First-principles data

| formula | symmetry | system | functional | substitution energy [eV] |
|---|---|---|---|---|
| monoclinic CdZn5Se6 | Cm | point defect Te_Se (site 1 of 6), on 1 of 18 sublattice sites | r²SCAN+D3(BJ) | 0.60 |
| monoclinic Lu2Si2O7 | C2/m | point defect Rh_Si, on 1 of 6 sublattice sites | HSE06 hybrid DFT | 9.20 |